First-principles data

1. SrPdPb3 in Fmm2: DFT-LDA electronic DOS in a window of about ±0.4 eV centered on the Fermi energy 0.396 states/eV per atom
2. MoNb3Ta in #2: HSE electronic DOS in a window of about ±0.4 eV centered on the Fermi energy 0.883 states/eV per atom
3. Rh5Sn in Cmmm: GGA-PBEsol Debye temperature from elastic wave velocities 408.7 K
4. Bi4InSe7 in #164, neutral vacancy on the Se sublattice (V_Se) (site 3 of 4), 36-atom host supercell, chemical potentials taken from the elemental phases: vdW-DF3-opt2 (remark: doubtful: it includes the strain energy of another functional's geometry) E_form 1.64 eV